Mg2Zn3S4Se (I-4m2, no. 119) was studied in HSE06 hybrid DFT (remark: doubtful), where its directionally averaged hole effective mass (harmonic mean) equals 0.501 m_e.
LiFeZrSnO6 (R3, no. 146) was studied in WC (remark: not the ground state; doubtful), where its directionally averaged hole effective mass (harmonic mean) equals 2.401 m_e.
Within r2SCAN meta-GGA, Sr6SeSTe4 (C2/m) is found to have a directionally averaged hole effective mass (harmonic mean) of 0.439 m_e, a highest zone-center phonon frequency of the computed cell of 193.8 1/cm and a ΔH_mix relative to Sr3SeTe2 (P-3m1) and Sr3STe2 (P-3m1) of 1.119 meV per atom.
Within LAK, YScAlN3 (P3m1, no. 156) (uniaxial [0001] strain of -1%) is found to have a directionally averaged hole effective mass (harmonic mean) of 0.448 m_e, a strain energy Es of 1.493 meV per atom and an applied uniaxial stress (σ > 0 for tension) of -4.084 GPa.
Lu2YAlO6 (R-3, no. 148) was studied in GGA-PBEsol, where its directionally averaged hole effective mass (harmonic mean) equals 1.979 m_e, its polycrystalline shear modulus in the Voigt-Reuss-Hill approximation equals 74.26 GPa, its E_Hill equals 190.0 GPa, its second-order elastic constant C11 equals 330.6 GPa and its second-order elastic constant C12 equals 127.4 GPa.
Within r2SCAN meta-GGA, ordered Cs0.5K1.5Se (P-4m2, no. 115) is found to have a directionally averaged hole effective mass (harmonic mean) of 2.222 m_e.
LiFeBr4 (I-4) was studied in GGA-PBEsol, where its directionally averaged hole effective mass (harmonic mean) equals 1.234 m_e, its polycrystalline shear modulus in the Voigt-Reuss-Hill approximation equals 3.21 GPa, its E_Hill equals 8.11 GPa, its second-order elastic constant C11 equals 8.55 GPa, its second-order elastic constant C12 equals 2.02 GPa and its second-order elastic constant C13 equals 5.72 GPa.
B2Al2NAs2P (P1, no. 1) was studied in r2SCAN meta-GGA, where its directionally averaged hole effective mass (harmonic mean) equals 0.298 m_e, its highest zone-center phonon frequency of the computed cell equals 768.8 1/cm and its ΔH_mix relative to B2Al2NP3 (C2) and B2Al2NAs3 (C2) equals -8.526 meV per atom.
BaSrHfPtO6 (Cm, no. 8) was studied in r2SCAN+D3(BJ)-ATM (remark: doubtful), where its directionally averaged hole effective mass (harmonic mean) equals 2.132 m_e.
LiHfRhPb (F-43m, no. 216) was studied in MS2, where its directionally averaged hole effective mass (harmonic mean) equals 0.558 m_e.
Within r2SCAN+rVV10, MgLaNO (P4/mmm, no. 123) (remark: doubtful) is found to have a directionally averaged hole effective mass (harmonic mean) of 0.654 m_e.
Within r2SCAN meta-GGA, Cs3NaTe (Pm-3m) (remark: doubtful) is found to have a directionally averaged hole effective mass (harmonic mean) of 6.663 m_e.